Calculations on MgIn₂Te₄ [I4̄] with HSE06 + spin-orbit coupling yield an undoped Seebeck coefficient α at 900 K (scattering rate ∝ DOS) of -863 μV K⁻¹.
With r²SCAN + spin-orbit coupling, we obtain for p-type carriers in YOF [Pnma] a maximum S²σ/τ at 300 K of 16 ×10¹⁰ W/(m K² s), a maximum S²σ/τ at 600 K of 33 ×10¹⁰ W/(m K² s) and a maximum S²σ/τ at 900 K of 35 ×10¹⁰ W/(m K² s).
Calculations on BaTiO₃ [P2₁/m] with DFT (r2SCAN) yield a r.m.s. amplitude of vibration of barium parallel to the a axis at 298 K of 0.107 Å, a square root of the b-axis mean-square displacement of Ba at 298 K of 0.114 Å, an rms vibrational amplitude of barium in the c direction at 298 K of 0.093 Å, a r.m.s. amplitude of vibration of titanium parallel to the a axis at 298 K of 0.100 Å, a square root of the b-axis mean-square displacement of Ti at 298 K of 0.078 Å and an rms vibrational amplitude of titanium in the c direction at 298 K of 0.096 Å.
Calculations on p-type carriers in ZnMoTeO₆ [P2₁2₁2] with HSE06 + spin-orbit coupling yield a Seebeck coefficient S at T = 300 K and doping concentration 1e+18 cm⁻³ of 759 μV K⁻¹, a Seebeck coefficient S at T = 300 K and doping concentration 1e+19 cm⁻³ of 561 μV K⁻¹, a Seebeck coefficient S at T = 300 K and doping concentration 1e+20 cm⁻³ of 364 μV K⁻¹ and a Seebeck coefficient S at T = 300 K and doping concentration 1e+21 cm⁻³ of 180 μV K⁻¹.
With HSE06 + spin-orbit coupling, we obtain for electrons in the conduction band of Ca₂GaNbO₆ [C2/m] a Seebeck coefficient S at T = 900 K and doping concentration 1e+18 cm⁻³ of -785 μV K⁻¹, a Seebeck coefficient S at T = 900 K and doping concentration 1e+19 cm⁻³ of -587 μV K⁻¹, a Seebeck coefficient S at T = 900 K and doping concentration 1e+20 cm⁻³ of -391 μV K⁻¹ and a Seebeck coefficient S at T = 900 K and doping concentration 1e+21 cm⁻³ of -209 μV K⁻¹.
Calculations on pseudocubic Si₃P₄ [P4̄3m] with DFT (r2SCAN) yield an upper limit of the phonon spectrum of 533 cm-1, a highest zone-centre LO frequency of 532 cm-1, a phonon band centre of 315 cm-1, a first-moment Debye temperature of 604 K, a maximum phonon gap of 18 cm-1 and a zero-point energy (ZPE) of 58.5 meV per atom.
Calculations on Ge2SbSe3 [P21/m] (at 300 K) with r²SCAN+rVV10 yield a median v_g of heat-carrying phonons along the direction of lowest κ of 1.1 km s⁻¹ and a median lifetime of the phonons responsible for heat conduction along the hardest heat-flow direction of 19 ps.
Calculations on Ca2MgSbO6 [P21/c] with DFT (r2SCAN) (remark: may be too low, without LO-TO splitting) yield an upper limit of the phonon spectrum of 698 cm-1.